Simulation summary

| formula | symmetry | case | theory | remark | result | experimental value |
|---|---|---|---|---|---|---|
| orthorhombic Ca3PtZn2 | Pnma | - | phonons alone in r²SCAN, at 300 K | - | mean free path of electrons at 300 K in r2SCAN 4.6 nm | - |
| V3C | P6322 | (20-21) surface | DFT (r2SCAN) | - | surface energy 2.92 J/m2 | - |
| Cd2ZnTe2Se | I-4m2 | - | r²SCAN+rVV10 | - | formation energy -0.58 eV/atom | - |
| Nd2MnPdO6 | P21/c | temperature: 300 | Boltzmann equation in PET-OMat, on a structure that the potential relaxed and DFT didn't | without scattering by spins | lattice thermal conductivity along b at 300 K by the Boltzmann equation in a learned potential 3.66 W/(m K); lattice thermal conductivity along c at 300 K by the Boltzmann equation in a learned potential 3.82 W/(m K) | - |
| tetragonal Ag2BeSiTe4 | I-42m | - | hybrid DFT (HSE06) | - | computed band gap 0.84 eV | - |
| orthorhombic SmAuAs2 | Pnma | - | DFT (r2SCAN) | - | formation energy -0.87 eV/atom | - |
| monoclinic YAl3O6 | C2/c | - | DFT (r2SCAN) | - | density 4.14 g/cm³; energy above competing phases 42 meV/atom; cohesive energy 6.64 eV/atom | - |
| hexagonal ErMgTl | P-62m | - | DFT (r2SCAN) | 4f moments left out | net magnetic moment 0.00 μB/atom | - |
| trigonal Y4ZrSi3 | P-31m | - | DFT (r2SCAN) | - | net magnetic moment 0.02 μB/atom | - |
| orthorhombic Ca2PdCu2 | Immm | - | DFT (r2SCAN) | - | formation energy -0.33 eV/atom | - |
| orthorhombic Ba2TmCu3O7 | - | - | DFT (r2SCAN) | - | density 7.29 g/cm³; energy above competing phases 14 meV/atom; states at Fermi level 0.19 per eV per atom | - |
| rhombohedral Zn3In2Te6 | R3 | - | AMSET without the carriers' screening of phonons (r²SCAN's bands fitted to HSE06's, with spin-orbit coupling) | - | share of polar phonons in the pure crystal's scattering of electrons at 900 K 94 %; ratio of the best axis's peak power factor with electrons at 900 K by AMSET to the worst axis's at that doping 7.0; peak power factor with electrons at 900 K by AMSET along the best axis 18.9 μW/(cm K²); conductivity with 10¹⁹ electrons per cm³ at 900 K by AMSET 76 S/cm; mobility with 10¹⁹ electrons per cm³ at 900 K by AMSET 47 cm²/(V s) | - |
| tetragonal TaCo2B2 | I4/mmm | (112) slab, NSP calculation | DFT (r2SCAN) | - | work function 4.95 eV | - |
| tetragonal CaGa2Te4 | I422 | (100) slab | r²SCAN+rVV10 | - | ionization energy 5.66 eV | - |
| rocksalt SrPo | - | - | DFT (r2SCAN) | - | formation energy -1.77 eV/atom | - |
| HgZn3Te4 | Pmn21 | - | r²SCAN+rVV10, harmonic | - | root-mean-square displacement of Te along one axis at 298 K by r2SCAN with dispersion forces 0.1137 Å | - |
| monoclinic Ca3YTi4O12 | Pm | - | G0W0 from r²SCAN | - | narrowing of the bands at the Fermi level by G0W0 from r2SCAN 12 %; occupied bandwidth by G0W0 from r2SCAN 0.29 eV; quasiparticle weight Z at the Fermi level by G0W0 from r2SCAN 0.513 | - |
| tetragonal Cd5OS4 | I-4m2 | - | phonons at Γ and the response to a field (r²SCAN) | - | static permittivity, as AMSET was given it 9.9; polar phonon's effective energy 39 meV | - |
| trigonal CaMg2N2 | P-3m1 | start: r²SCAN, carriers: holes | G0W0 from r²SCAN | - | hole mass by G0W0, in the lightest direction 0.55 mₑ; hole mass by G0W0, in the heaviest direction 2.47 mₑ; assured density-of-states mass of the holes by G0W0 1.81 mₑ; complexity factor of the holes by G0W0 2.0; assured complexity factor of the holes by G0W0 2.0 | - |
| orthorhombic SrAg2GeS4 | I222 | - | Boltzmann equation in r²SCAN | - | mean width of the phonons, as a share of their frequency, in r2SCAN at 300 K 9.5 % | - |
| triclinic Ca3Cu2(AsO4)4 | P1 | - | AMSET without the carriers' screening of phonons (r²SCAN's bands fitted to HSE06's, with spin-orbit coupling) | - | mobility of electrons at 900 K by AMSET 0.0 cm²/(V s); peak power factor with electrons at 900 K by AMSET 0.0 μW/(cm K²); Seebeck coefficient with 10¹⁹ electrons per cm³ at 900 K by AMSET -571 μV/K; peak figure of merit with electrons at 900 K for an assumed lattice 0.00; mobility of electrons at 900 K by AMSET along the second-best axis 0.0 cm²/(V s); rate at which polar phonons scatter electrons in the pure crystal at 900 K 799.3 per ps | - |
| cubic Ti3WN4 | Pm-3m | - | hybrid DFT (HSE06) | - | volume 9.4 Å³/atom | - |
| Mn2Rh | I4/mmm | - | DFT (r2SCAN) | - | bulk modulus 133 GPa | - |
| tetragonal CuMg2InSe4 | I-42m | - | DFT (r2SCAN) | - | formation energy -1.00 eV/atom | - |
| La10Bi8O27 | P1 | - | DFT (r2SCAN) | - | static dielectric constant 18.9 | - |
| orthorhombic EuRhIn2 | Cmcm | - | DFT (r2SCAN) | - | density 8.80 g/cm³; energy above competing phases -37 meV/atom; cohesive energy 3.76 eV/atom; states at Fermi level 0.71 per eV per atom | - |
| rhombohedral Ag3SnTe3 | R-3 | - | r²SCAN+rVV10 | - | density 7.27 g/cm³; energy above competing phases 45 meV/atom; cohesive energy 3.04 eV/atom; states at Fermi level 0.25 per eV per atom | - |
| LuZrGe4 | Amm2 | (013) surface | DFT (r2SCAN) | - | surface energy 1.21 J/m2 | - |
| orthorhombic TlSn3Te4 | Cmmm | - | r²SCAN+rVV10 | - | net magnetic moment 0.00 μB/atom | - |
| monoclinic HfW2O8 | C2/c | - | hybrid DFT (HSE06) | - | computed least direct gap 4.86 eV | - |
| Ga | C2/c | (021) surface | DFT (r2SCAN) | - | surface energy 0.47 J/m2 | Ga (Cmce): mean surface energy = 0.77 J/m² (293 K) |
| orthorhombic LiNiSbO4 | Imma | - | Boltzmann equation in r²SCAN+U | without scattering by spins | ratio of the best direction's lattice thermal conductivity to the worst's at 300 K by the Boltzmann equation in r2SCAN+U 1.60; lattice thermal conductivity in its worst direction at 300 K by the Boltzmann equation in r2SCAN+U 13.10 W/(m K); mean lattice thermal conductivity at 300 K by the Boltzmann equation in r2SCAN+U 15.76 W/(m K); mean lattice thermal conductivity in r2SCAN+U at 300 K in grains of 20 nm 4.67 W/(m K) | - |